PBEsol run on monoclinic TaNbO5 [No. 8], (0 1 0)-oriented surface, 7.7 Å film finished: mean distance to the closest neighbouring atom = 1.868 angstrom, slab thickness between the outermost nuclei = 6.263 angstrom, smallest interatomic separation = 1.834 angstrom
PBE run on D022 ZrAl3, Va(Al)^× center (site 2 of 2), 36-atom cell, Al-rich finished: ΔEf = 2.41 eV
LDA run on 3R-CaSi2, Ge(Si) center, under -1.2% of biaxial strain in the (0001) plane, 1 in 32 (remark: doubtful: it includes the strain energy of another functional's geometry) finished: substitution energy = -0.11 eV
r2SCAN+rVV10 run on Tl2CdSnTe4 [I-42m], (100) surface, 13.0 Å film finished: calculated band gap = 1.09 eV